Calculated properties

Compound	Symmetry	System	Method	Remark	Surface energy [J/m2]
ordered Sn0.5Ge0.5O2	P-421m, tetragonal	(100) surface plane, film 4.6 angstroms in thickness	r2SCAN	doubtful: it includes the strain energy of another functional's geometry	1.09
NbIrSi (niobium iridium silicide)	Pnma, orthorhombic	(100) surface plane, film 9.6 angstroms in thickness	PW91	doubtful: it includes the strain energy of another functional's geometry	3.12
Ni-Fe compound NiFe	P4mm, tetragonal	(110) surface plane, film 5.3 angstroms in thickness	PBE	-	2.32
Sr3CrN3 (strontium chromium nitride)	P63/m, hexagonal	(0001) surface plane, film 13.1 angstroms in thickness	MACE-MPA-0 (machine-learned potential)	-	0.54